{"compound": "BaCu2SiTe4", "space_group": "I222", "method": "r2SCAN+rVV10", "nearest-neighbour Cu–Te distance [Å]": 2.48, "nearest-neighbour Si–Te distance [Å]": 2.53, "nearest-neighbour Ba–Te distance [Å]": 3.57}